Simulation summary

Within r2SCAN-L, AlGa₄N₄As in I4̄m2, tetragonal (under an applied pressure of 10 GPa) is found to have a density of states within about 0.2 eV of the Fermi level of 0.071 states/eV per atom. ZnCoAuHf in F4̄3m, cubic was studied in SCAN (remark: not the ground state), where its density of states within about 0.2 eV of the Fermi level equals 0.246 states/eV per atom, its mean Fermi velocity equals 5.965 10⁵ m/s, its spin polarisation near the Fermi level equals 49.92 % and its largest spin moment on one atom equals 1.753 μB. ZrSeTe in C2/m, monoclinic ([100] axis strained uniaxially by +0.8%) was studied in r2SCAN+rVV10, where its density of states within about 0.2 eV of the Fermi level equals 0.084 states/eV per atom, its energy relative to the unstrained cell equals 0.190 meV/atom and its uniaxial stress, positive in tension equals 0.241 GPa. ordered Ga₀.₅Al₀.₅As₀.₂₅Sb₀.₇₅ in P3m1, trigonal was studied in DFT (LDA), where its density of states within about 0.2 eV of the Fermi level equals 0.035 states/eV per atom, its shear modulus (Hill average) equals 33.20 GPa, its Young's modulus (Hill average) equals 83.80 GPa, its elastic constant C11 equals 105.8 GPa, its elastic constant C12 equals 38.82 GPa and its elastic constant C13 equals 27.60 GPa. YRu in Pm-3m was studied in DFT-r2SCAN, where its density of states within about 0.2 eV of the Fermi level equals 0.676 states/eV per atom, its mean Fermi velocity equals 6.902 10⁵ m/s, its Drude plasma energy (mean over directions) equals 7.123 eV and its resistivity times mean free path, ρλ (mean over directions) equals 7.888 10⁻¹⁶ Ω m². Au₂Pd₃Ba in P6/mmm, hexagonal was studied in SCAN, where its density of states within about 0.2 eV of the Fermi level equals 0.657 states/eV per atom. AlSi in P2₁/m, monoclinic was studied in DFT-HSE06, where its density of states within about 0.2 eV of the Fermi level equals 0.300 states/eV per atom and its mean Fermi velocity equals 11.72 10⁵ m/s. ordered NbZr₀.₅Ti₀.₅N₂ in P3m1, trigonal (fixed Hf₂ZrTiN₄ cell) was studied in SCAN, where its density of states within about 0.2 eV of the Fermi level equals 0.286 states/eV per atom.